Simulation summary

r2SCAN shifted to the HSE06 gap run on GaKP₂S₇ in C2 finished: onset of direct absorption at 1 per μm = 3.26 eV, calculated onset above band gap = 0.15 eV, onset of direct absorption at 10 per μm = 3.53 eV, direct absorption at 589 nm = 0.00 per μm, efficiency of an ideal solar cell 0.5 μm thick by direct absorption = 2.6 %
r2SCAN shifted to the HSE06 gap run on BiGaWO6 in P-31c finished: onset of direct absorption at 1 per μm = 3.38 eV, calculated onset above band gap = 0.81 eV, onset of direct absorption at 10 per μm = 3.62 eV, direct absorption at 589 nm = 0.00 per μm, efficiency of an ideal solar cell 0.5 μm thick by direct absorption = 2.0 %
r2SCAN shifted to the HSE06 gap run on Cu₂Ge(PO₄)₂(OH)₂·4H₂O in P2₁/c finished: onset of direct absorption at 1 per μm = 5.20 eV, calculated onset above band gap = 0.55 eV, onset of direct absorption at 10 per μm = 6.24 eV, direct absorption at 589 nm = 0.00 per μm, efficiency of an ideal solar cell 0.5 μm thick by direct absorption = 0.0 %
r2SCAN shifted to the HSE06 gap run on AgIrK₂H₆ in P3̄m1 finished: onset of direct absorption at 1 per μm = 4.15 eV, calculated onset above band gap = 0.33 eV, onset of direct absorption at 10 per μm = 4.30 eV, direct absorption at 589 nm = 0.00 per μm, efficiency of an ideal solar cell 0.5 μm thick by direct absorption = 0.1 %
r2SCAN+rVV10 shifted to the HSE06 gap run on C₁₄H₁₉NO₄S in P2₁ finished: onset of direct absorption at 1 per μm = 4.93 eV, calculated onset above band gap = 0.06 eV, onset of direct absorption at 10 per μm = 5.54 eV, direct absorption at 589 nm = 0.00 per μm, efficiency of an ideal solar cell 0.5 μm thick by direct absorption = 0.0 %
r2SCAN+U+rVV10 shifted to the HSE06 gap run on CrRb₂Cl₅ in P4/mmm finished: onset of direct absorption at 1 per μm = 3.49 eV, calculated onset above band gap = 0.52 eV, onset of direct absorption at 10 per μm = 3.81 eV, direct absorption at 589 nm = 0.00 per μm, efficiency of an ideal solar cell 0.5 μm thick by direct absorption = 1.3 %
r2SCAN shifted to the HSE06 gap run on Sr2CuGe2O7 in P-421m finished: onset of direct absorption at 1 per μm = 3.82 eV, calculated onset above band gap = 0.01 eV, onset of direct absorption at 10 per μm = 3.85 eV, direct absorption at 589 nm = 0.00 per μm, efficiency of an ideal solar cell 0.5 μm thick by direct absorption = 0.2 %
r2SCAN shifted to the HSE06 gap run on BiYO₃ in R3̄ finished: onset of direct absorption at 1 per μm = 3.94 eV, calculated onset above band gap = 0.09 eV, onset of direct absorption at 10 per μm = 4.72 eV, direct absorption at 589 nm = 0.00 per μm, efficiency of an ideal solar cell 0.5 μm thick by direct absorption = 0.1 %
r2SCAN shifted to the HSE06 gap run on Sr₅O₁₃P₃ in P6₃/m finished: onset of direct absorption at 1 per μm = 3.36 eV, calculated onset above band gap = 0.09 eV, onset of direct absorption at 10 per μm = 9.09 eV, direct absorption at 589 nm = 0.00 per μm, efficiency of an ideal solar cell 0.5 μm thick by direct absorption = 1.8 %
r2SCAN shifted to the HSE06 gap run on Li₃RbSe₂ in C2/m finished: onset of direct absorption at 1 per μm = 3.62 eV, calculated onset above band gap = 0.11 eV, onset of direct absorption at 10 per μm = 4.47 eV, direct absorption at 589 nm = 0.00 per μm, efficiency of an ideal solar cell 0.5 μm thick by direct absorption = 0.8 %
r2SCAN+rVV10 shifted to the HSE06 gap run on SrBaBr₄ in R3̄m finished: onset of direct absorption at 1 per μm = 6.02 eV, calculated onset above band gap = 0.48 eV, onset of direct absorption at 10 per μm = 6.37 eV, direct absorption at 589 nm = 0.00 per μm, efficiency of an ideal solar cell 0.5 μm thick by direct absorption = 0.0 %
r2SCAN shifted to the HSE06 gap run on KClO₂ (potassium chlorite) in Cmcm finished: onset of direct absorption at 1 per μm = 4.94 eV, calculated onset above band gap = 0.97 eV, onset of direct absorption at 10 per μm = 6.66 eV, direct absorption at 589 nm = 0.00 per μm, efficiency of an ideal solar cell 0.5 μm thick by direct absorption = 0.0 %
r2SCAN shifted to the HSE06 gap run on AlScCu₂O₄ in P3̄m1 finished: onset of direct absorption at 1 per μm = 3.64 eV, calculated onset above band gap = 0.24 eV, onset of direct absorption at 10 per μm = 3.66 eV, direct absorption at 589 nm = 0.00 per μm, efficiency of an ideal solar cell 0.5 μm thick by direct absorption = 0.7 %
r2SCAN+rVV10 shifted to the HSE06 gap run on lüneburgite (Mg₃[BPO₄(OH)₃]₂·6H₂O) finished: onset of direct absorption at 1 per μm = 8.05 eV, calculated onset above band gap = 0.86 eV, onset of direct absorption at 10 per μm = 8.77 eV, direct absorption at 589 nm = 0.00 per μm, efficiency of an ideal solar cell 0.5 μm thick by direct absorption = 0.0 %
r2SCAN+rVV10 shifted to the HSE06 gap run on NaPH2Se2 in C2/m finished: onset of direct absorption at 1 per μm = 3.43 eV, calculated onset above band gap = 0.35 eV, onset of direct absorption at 10 per μm = 4.00 eV, direct absorption at 589 nm = 0.00 per μm, efficiency of an ideal solar cell 0.5 μm thick by direct absorption = 1.9 %
r2SCAN shifted to the HSE06 gap run on NaAmW2O8 in I-4 finished: onset of direct absorption at 1 per μm = 3.59 eV, calculated onset above band gap = 0.06 eV, onset of direct absorption at 10 per μm = 5.66 eV, direct absorption at 589 nm = 0.00 per μm, efficiency of an ideal solar cell 0.5 μm thick by direct absorption = 0.7 %
r2SCAN+rVV10 shifted to the HSE06 gap run on C6H15ClN2S in P-1 finished: onset of direct absorption at 1 per μm = 4.46 eV, calculated onset above band gap = 0.01 eV, onset of direct absorption at 10 per μm = 4.82 eV, direct absorption at 589 nm = 0.00 per μm, efficiency of an ideal solar cell 0.5 μm thick by direct absorption = 0.0 %
r2SCAN+rVV10 shifted to the HSE06 gap run on C₄H₆O₂S₄ in P1̄ finished: onset of direct absorption at 1 per μm = 4.75 eV, calculated onset above band gap = 0.16 eV, onset of direct absorption at 10 per μm = 4.88 eV, direct absorption at 589 nm = 0.00 per μm, efficiency of an ideal solar cell 0.5 μm thick by direct absorption = 0.0 %
r2SCAN shifted to the HSE06 gap with spin–orbit coupling run on Cs₂IBr in R3̄m finished: onset of direct absorption at 1 per μm = 4.82 eV, calculated onset above band gap = 0.11 eV, onset of direct absorption at 10 per μm = 5.46 eV, direct absorption at 589 nm = 0.00 per μm, efficiency of an ideal solar cell 0.5 μm thick by direct absorption = 0.0 %
r2SCAN shifted to the HSE06 gap run on beta-Sr2SiO4 in P21/c finished: onset of direct absorption at 1 per μm = 6.96 eV, calculated onset above band gap = 0.62 eV, onset of direct absorption at 10 per μm = 7.58 eV, direct absorption at 589 nm = 0.00 per μm, efficiency of an ideal solar cell 0.5 μm thick by direct absorption = 0.0 %
r2SCAN+rVV10 shifted to the HSE06 gap run on Bi₂AcNa₃S₆ in C2/m finished: onset of direct absorption at 1 per μm = 3.26 eV, calculated onset above band gap = 0.22 eV, onset of direct absorption at 10 per μm = 3.46 eV, direct absorption at 589 nm = 0.00 per μm, efficiency of an ideal solar cell 0.5 μm thick by direct absorption = 2.4 %
r2SCAN shifted to the HSE06 gap run on Cu2(PO4)(OH) in P21/c finished: onset of direct absorption at 1 per μm = 3.88 eV, calculated onset above band gap = 0.05 eV, onset of direct absorption at 10 per μm = 3.96 eV, direct absorption at 589 nm = 0.00 per μm, efficiency of an ideal solar cell 0.5 μm thick by direct absorption = 0.1 %
r2SCAN+rVV10 shifted to the HSE06 gap run on Sr(ClO₄)₂·4H₂O in P1̄ finished: onset of direct absorption at 1 per μm = 8.21 eV, calculated onset above band gap = 0.43 eV, onset of direct absorption at 10 per μm = 9.28 eV, direct absorption at 589 nm = 0.00 per μm, efficiency of an ideal solar cell 0.5 μm thick by direct absorption = 0.0 %
r2SCAN shifted to the HSE06 gap run on CaP4O11 in P21/c finished: onset of direct absorption at 1 per μm = 8.25 eV, calculated onset above band gap = 0.84 eV, onset of direct absorption at 10 per μm = 9.27 eV, direct absorption at 589 nm = 0.00 per μm, efficiency of an ideal solar cell 0.5 μm thick by direct absorption = 0.0 %
r2SCAN+U shifted to the HSE06 gap run on Li₃Fe₂As₃O₁₂ in P2₁/c finished: onset of direct absorption at 1 per μm = 4.11 eV, calculated onset above band gap = 0.09 eV, onset of direct absorption at 10 per μm = 4.31 eV, direct absorption at 589 nm = 0.00 per μm, efficiency of an ideal solar cell 0.5 μm thick by direct absorption = 0.0 %
r2SCAN shifted to the HSE06 gap run on monoclinic InPO₄·2H₂O finished: onset of direct absorption at 1 per μm = 6.85 eV, calculated onset above band gap = 0.81 eV, onset of direct absorption at 10 per μm = 7.57 eV, direct absorption at 589 nm = 0.00 per μm, efficiency of an ideal solar cell 0.5 μm thick by direct absorption = 0.0 %
r2SCAN shifted to the HSE06 gap run on CaHfAs₂O₈ in C2/m finished: onset of direct absorption at 1 per μm = 6.40 eV, calculated onset above band gap = 0.97 eV, onset of direct absorption at 10 per μm = 6.99 eV, direct absorption at 589 nm = 0.00 per μm, efficiency of an ideal solar cell 0.5 μm thick by direct absorption = 0.0 %
r2SCAN shifted to the HSE06 gap run on Ti₂Zn₂CaO₇ in Imm2 finished: onset of direct absorption at 1 per μm = 4.85 eV, calculated onset above band gap = 0.54 eV, onset of direct absorption at 10 per μm = 4.96 eV, direct absorption at 589 nm = 0.00 per μm, efficiency of an ideal solar cell 0.5 μm thick by direct absorption = 0.0 %
r2SCAN shifted to the HSE06 gap run on Gd3O4Br in Cmcm finished: onset of direct absorption at 1 per μm = 5.79 eV, calculated onset above band gap = 0.29 eV, onset of direct absorption at 10 per μm = 6.04 eV, direct absorption at 589 nm = 0.00 per μm, efficiency of an ideal solar cell 0.5 μm thick by direct absorption = 0.0 %
r2SCAN shifted to the HSE06 gap run on Rb3ScV2O8 in P-3m1 finished: onset of direct absorption at 1 per μm = 4.84 eV, calculated onset above band gap = 0.12 eV, onset of direct absorption at 10 per μm = 5.21 eV, direct absorption at 589 nm = 0.00 per μm, efficiency of an ideal solar cell 0.5 μm thick by direct absorption = 0.0 %
r2SCAN shifted to the HSE06 gap with spin–orbit coupling run on LiHAt in C2/m finished: onset of direct absorption at 1 per μm = 4.10 eV, calculated onset above band gap = 0.04 eV, onset of direct absorption at 10 per μm = 4.39 eV, direct absorption at 589 nm = 0.00 per μm, efficiency of an ideal solar cell 0.5 μm thick by direct absorption = 0.0 %
r2SCAN+rVV10 shifted to the HSE06 gap run on Cs₂GeB₄S₉ in C2 finished: onset of direct absorption at 1 per μm = 3.48 eV, calculated onset above band gap = 0.31 eV, onset of direct absorption at 10 per μm = 4.02 eV, direct absorption at 589 nm = 0.00 per μm, efficiency of an ideal solar cell 0.5 μm thick by direct absorption = 1.3 %